crystal; symmetry; system; functional; remark; result
CoPt2Pd; R-3m; -; EAM (force field); -; "G_VRH 66.91 GPa; Young's modulus E in the Hill approximation 184.5 GPa; elastic constant C11 381.0 GPa; elastic constant C12 220.7 GPa; elastic constant C13 191.5 GPa; elastic constant C33 327.8 GPa"
pyrite-type CuS2; -; neutral Cu-on-S antisite defect, 24-atom supercell, S-rich conditions; DFT (PBEsol); -; energy of formation 1.86 eV
Al2ZnTa; P4/mmm; Sn atom occupying a Ta lattice site, 1 out of 8; OFR2; -; density of states within about 0.4 eV of the Fermi energy 0.398 states/eV per atom
Sn2In2Mg5; C2/m; (0 0 1) facet, film thickness 12.4 Å; DFT (PBEsol); -; surface energy σ 0.64 J m-2
Ti2Sn; P63/mmc; Pb substituting for Ti (11-fold site), 1 in 24; DFT (r2SCAN); -; energy of substitution 3.00 eV
AlB2NSb2; Cm; -; vdW-DF3-opt1; doubtful: the average over energy may be far from the value at the Fermi level itself, and can even change the other way; density of states within about 0.4 eV of the Fermi energy 0.090 states/eV per atom
MnAt2; C2/m; -; DFT (r2SCAN); -; highest spin moment of any atom 4.634 μ_B
alpha-quartz SiO2; -; Se atom occupying a Si lattice site, 1 out of 9; PET-OMat-S (machine-learned potential); -; energy of substitution 7.85 eV